compound	space group	case	theory	remark	result
ZrSn4S7Se3	P3m1, trigonal	neutral interstitial S (S_i), 45 atoms per supercell	r²SCAN+D3(BJ)	-	greatest distance moved by any host atom 1.006 angstrom
Au7AgIn6Sn2	Pmm2	neutral Ag-on-Sn antisite (next to 2 Ag and 5 Au), 32-atom cell	PBEsol	-	average outward relaxation of the first-neighbor shell around the defect -0.068 angstrom; greatest distance moved by any host atom 0.347 angstrom
Cr2Ir3B5	Imm2, orthorhombic	-	HSE06	-	D(E) averaged from about 0.4 eV below to about 0.4 eV above E_F 0.349 states/eV per atom
ScBi2SbSe6	Cm, monoclinic	sheet, 1-layer-thick film	HISS	-	electron effective mass 0.21 m_0
Zr2V3Al	R-3m	Zn substituting for Al, 1 in 4	AM05	doubtful: it includes the strain energy of another functional's geometry	substitution energy 0.41 eV
Re2SeTe3	P-1	neutral Te interstitial, 36-atom cell	r²SCAN+rVV10	-	greatest distance moved by any host atom 0.399 angstrom
Mg3Nb6O11	P-3m1	Pd substituting for Nb, 1 in 12	r²SCAN+D3(BJ)-ATM	-	substitution energy 3.89 eV
NiAs-type magnesium selenide	-	neutral Se-site vacancy (V_Se), Se-rich limit, 36-atom supercell	HSE06	doubtful: it includes the strain energy of another functional's geometry	formation energy E_f 4.45 eV
V3Si2(100) slab	P4/mbm, tetragonal	9.5 Å thick film	r2SCAN	-	avg. NN distance r_NN 2.413 angstrom; slab thickness between the outermost nuclei 8.239 angstrom; minimum interatomic distance 2.345 angstrom
HfNb2CN2(110) slab	I4mm, tetragonal	6.7 Å thick film	HSE06	doubtful	workfunction 2.60 eV
germanium(II) iodide (GeI2)	P6_3mc, hexagonal	sheet, 2 layers thick	rVV10	-	hole eff. mass (directional harmonic avg.) 1.103 m_0
AsTe2	-	(0001) film, ~11 Å thick	r2SCAN	-	workfunction 5.27 eV
Sb6SeTe8	-	neutral Te-site vacancy (V_Te) (site 2 of 4) in a sheet, 30 atoms per supercell	vdW-DF3-opt2	-	conduction band minimum below the vacuum level 4.50 eV
Ga2Al5Sb7	R3m, rhombohedral	neutral Al-site vacancy (V_Al) (site 4 of 5), 42 atoms per supercell	r2SCAN	-	average outward relaxation of the first-neighbor shell around the defect -0.260 angstrom; greatest distance moved by any host atom 0.285 angstrom
Co3Al4	R-3m, rhombohedral	-	PET-OMat-S (machine-learned potential)	without LO-TO splitting	top zone-centre optical mode 367 cm-1
Ag4InBi	F-43m, cubic	neutral antisite Bi on the Ag sublattice (Bi_Ag), 24-atom cell, μ_i = μ_i(pure element)	N12	-	formation energy E_f 0.38 eV
AgAl7	P4/mmm, tetragonal	neutral Al-site vacancy (V_Al) (site 1 of 4), 32 atoms per supercell	r²SCAN+SOC	-	D(E) averaged from about 0.4 eV below to about 0.4 eV above E_F 0.363 states/eV per atom
GaAl3As4	I-42m	Si substituting for Al (site 1 of 2), 1 in 15	WC	doubtful: it includes the strain energy of another functional's geometry	substitution energy 1.62 eV
FeCo2Ga	Fm-3m	-	r²SCAN+SOC	-	D(E) averaged from about 0.4 eV below to about 0.4 eV above E_F 0.463 states/eV per atom; largest on-site spin moment 2.923 Bohr magnetons; max. abs. orbital moment on a single atom 0.041 Bohr magnetons
W2Ru2CuNi3	Fmmm, orthorhombic	-	r2SCAN	-	volume per atom 12.7 Å³/atom
Ta5Nb3C8	P4/mmm, tetragonal	neutral Ta-site vacancy (V_Ta) (site 2 of 2), 32 atoms per supercell	r2SCAN	-	average outward relaxation of the first-neighbor shell around the defect 0.027 angstrom; greatest distance moved by any host atom 0.077 angstrom
In3AsSb2(010) slab	C2/m, monoclinic	8.9 Å thick film	PET-MAD-S 1.6 (machine-learned potential)	-	γ_surf 0.34 J m-2
Hf3N2(10-11) slab	R-3c, rhombohedral	6.8 Å thick film	LDA	doubtful: it includes the strain energy of another functional's geometry	γ_surf 2.89 J m-2
zinc nitride fluoride (Zn2NF)	Fddd, orthorhombic	-	HSE06	-	volume per atom 11.2 Å³/atom
Fe4RhPt	F-43m	neutral Rh vacancy, 24-atom cell	PBEsol	-	D(E) averaged from about 0.4 eV below to about 0.4 eV above E_F 1.090 states/eV per atom; spin polarization around the Fermi energy 18.05 %; total spin moment per cell 38.29 Bohr magnetons; largest on-site spin moment 2.228 Bohr magnetons
SrLa2S2F4(100) slab	I4/mmm, tetragonal	8.0 Å thick film	HISS	-	conduction band minimum below the vacuum level 1.96 eV
AgCu(100) slab	P4/nmm, tetragonal	8.5 Å thick film	vdW-DF3-opt2	-	workfunction 4.62 eV
Ac4Ag4O4SeS3	I4mm, tetragonal	-	HSE06	-	ΔE_f -2.15 eV atom⁻¹
Cd2HgTe3	-	(010) film, approx. thickness: 14 Å, orientation: {110} (parent cubic basis)	PBEsol	-	ionization potential (IP) 5.04 eV
RuCo2Ni3Al6	I4mm, tetragonal	neutral Al-site vacancy (V_Al) (site 3 of 3), 24 atoms per supercell	HSE12s	-	D(E) averaged from about 0.4 eV below to about 0.4 eV above E_F 0.248 states/eV per atom; spin polarization around the Fermi energy -0.82 %; total spin moment per cell 6.777 Bohr magnetons; largest on-site spin moment 1.720 Bohr magnetons
PbSn3Te4	Cmmm	neutral Te-on-Sn antisite (site 1 of 2), 32-atom cell, from the pure elements	r2SCAN	-	formation energy E_f 1.69 eV
RuRh5Al6(001) slab	Immm, orthorhombic	12.6 Å thick film	HSE03	-	D(E) averaged from about 0.2 eV below to about 0.2 eV above E_F 0.270 states/eV per atom